First-principles data

At the r2SCAN+rVV10 level, a polar o-phase (Pca21) ZrO$_2$ (001) film with 6 layers of metal ions and vacuum on both sides (polar along c, 1×2 in-plane supercell, 2 ion pairs adsorbed (OH⁻ on the positive side, H⁺ on the negative side), 2 substitutional yttrium on zirconium sites and 1 oxygen vacancy per 53 Å² supercell, dopants in the cation plane nearest the positive polar surface) (remark: not checked against measurements; includes a lasting rearrangement of the host; sensitive to the arrangement of H; the k-mesh can miss a band edge) shows an ionisation energy E$_I$ on the P+ side of 6.65 eV, an ionization energy of the negative polar surface of 5.54 eV, an electron affinity (EA) on the face with positive polarisation charge of 2.82 eV, an electron affinity of the negative polar surface of 1.70 eV and a theoretical bandgap (counting any surface states) of 3.84 eV.
At the one-shot HSE06 on r2SCAN+rVV10 orbitals and geometries level, an unsupported (111) nanosheet comprising 6 cationic layers of m-ZrO$_2$ (P21/c) (bare, Al_Zr (1) with H_i (1) per 49 Å² cell, both in the first subsurface cation layer) (remark: not checked against measurements; the k-mesh can miss a band edge) shows an ionization energy of the surface near the dopants of 7.88 eV, an energy from the valence band maximum to the vacuum level at the far face of 7.64 eV, an electron affinity (EA) at the face closest to the dopants of 2.65 eV, an E$_{vac}$ − E$_{CBM}$ at the far surface of 2.41 eV and a theoretical bandgap (counting any surface states) of 5.23 eV.
At the one-shot HSE06 on r2SCAN+rVV10 orbitals and geometries level, an unsupported (001) nanosheet comprising 6 cationic layers of m-ZrO$_2$ (P21/c) (p(2×1), clean surfaces, 1 Hf on Zr sites per 54 Å², dopants one cation layer below the surface) (remark: not checked against measurements; the k-mesh can miss a band edge) shows an ionization energy of the surface near the dopants of 8.87 eV, an energy from the valence band maximum to the vacuum level at the far face of 8.85 eV, an electron affinity (EA) at the face closest to the dopants of 3.38 eV, an E$_{vac}$ − E$_{CBM}$ at the far surface of 3.36 eV and a theoretical bandgap (counting any surface states) of 5.49 eV.
At the one-shot HSE06 on r2SCAN+rVV10 orbitals and geometries level, an unsupported ($\bar{1}$11) nanosheet comprising 3 cationic layers of m-HfO$_2$ (P21/c) (4 H$_2$O(ads) per side per cell, cell area 44 Å²) (remark: this method missed its lab check; some molecules are loosely bound and turn easily; sensitive to the arrangement of H; the k-mesh can miss a band edge) shows an IE from the bulk valence band edge (two-face mean) of 6.22 eV.
At the one-shot HSE06 on r2SCAN+rVV10 orbitals and geometries level, a polar o-phase (Pca21) ZrO$_2$ (001) film with 6 layers of metal ions and vacuum on both sides (polar along c, 1×2 in-plane supercell, 2 ion pairs adsorbed (OH⁻ on the positive side, H⁺ on the negative side), 1 substitutional zinc on zirconium sites and 1 oxygen vacancy per 53 Å² supercell, dopants in the cation plane nearest the positive polar surface) (remark: not checked against measurements; the doped film is only metastable; sensitive to the arrangement of H; the k-mesh can miss a band edge) shows an ionisation energy E$_I$ on the P+ side of 7.94 eV, an ionization energy of the negative polar surface of 6.34 eV, an electron affinity (EA) on the face with positive polarisation charge of 3.20 eV, an electron affinity of the negative polar surface of 1.60 eV and a theoretical bandgap (counting any surface states) of 4.74 eV.
At the r2SCAN+rVV10 level, an unsupported ($\bar{1}$11) nanosheet comprising 6 cationic layers of m-ZrO$_2$ (P21/c) (with 2 H2O taken up on each face, doped with 1 La for Zr and 1 interstitial H per 44 Å² cell, dopants in the outermost cation layer) (remark: not checked against measurements; sensitive to the arrangement of H; the k-mesh can miss a band edge) shows an ionization energy of the surface near the dopants of 5.93 eV, an energy from the valence band maximum to the vacuum level at the far face of 6.61 eV, an electron affinity (EA) at the face closest to the dopants of 1.72 eV, an E$_{vac}$ − E$_{CBM}$ at the far surface of 2.40 eV and a theoretical bandgap (counting any surface states) of 4.21 eV.
At the r2SCAN+rVV10 level, an unsupported ($\bar{1}$11) nanosheet comprising 6 cationic layers of m-Hf$_{0.5}$Zr$_{0.5}$O$_2$ (P21/c) (Ca-doped on Hf sites, 1 Ca and 1 O vacancy per 44 Å² cell, Hf and Zr alternating by plane, bare, dopants in the second cation layer) (remark: not checked against measurements; includes a move of the O vacancy to the surface; the k-mesh can miss a band edge) shows an ionization energy of the surface near the dopants of 6.09 eV, an energy from the valence band maximum to the vacuum level at the far face of 6.82 eV, an electron affinity (EA) at the face closest to the dopants of 2.33 eV, an E$_{vac}$ − E$_{CBM}$ at the far surface of 3.07 eV and a theoretical bandgap (counting any surface states) of 3.76 eV.
At the r2SCAN+rVV10 level, a free-standing (0001) film of 6 cation layers cut from hexagonal (P-3m1) La2O3 (indexed on a 3.9 × 3.9 × 6.1 Å cell, 2×2 cell, bare, doped with 2 Sr for La and 1 O vacancy per 53 Å² cell, dopants in the outermost cation layer) (remark: not checked against measurements; the k-mesh can miss a band edge) shows an ionization energy of the surface near the dopants of 5.12 eV, an energy from the valence band maximum to the vacuum level at the far face of 5.37 eV, an electron affinity (EA) at the face closest to the dopants of 2.12 eV, an E$_{vac}$ − E$_{CBM}$ at the far surface of 2.37 eV and a theoretical bandgap (counting any surface states) of 3.00 eV.